Calculated properties

[SevenNet-0 (machine-learned potential)] Ba2TiSnO6 (space group Fm-3m, No. 225): volume = 14 Å³/atom
[r²SCAN] Tl2SbBi (space group F-43m): volume = 39 Å³/atom